Calculated properties

InHf4N3 in P6_3/mmc, neutral In on the Hf site (6-fold site), 48-atom simulation cell; DFT-r2SCAN; mean outward shift of the defect site's first shell of neighbours: 0.017 Å; largest shift of a host atom: 0.044 Å
Pb8SSe6Te in Cmmm, neutral Te on the Pb site (next to 6 Se), 32-atom simulation cell; TPSS (remark: doubtful); net spin moment of the cell: 0.445 μB; largest spin moment on one atom: 0.152 μB
(1 0 0)-oriented Au2CoLa5 surface in Pbam, 9.0 Å thick layer; MACE-MPA-0 (machine-learned potential); surface energy: 0.48 J/m²
Y2PtSi in Amm2; rev-vdW-DF2; density of states within about 0.2 eV of the Fermi level: 0.651 states/eV per atom; mean Fermi velocity: 3.075 10⁵ m/s